First-principles data

compound & space group & method & rms displacement at 298 K (Na, a) [Å] & rms displacement at 298 K (Na, b) [Å] & rms displacement at 298 K (Na, c) [Å] & rms displacement at 298 K (La, a) [Å] & rms displacement at 298 K (La, b) [Å] & rms displacement at 298 K (La, c) [Å] \\
\hline
orthorhombic NaLaC₂O₆ & Pmc2₁, orthorhombic & r2SCAN & 0.106 & 0.141 & 0.119 & 0.077 & 0.074 & 0.077 \\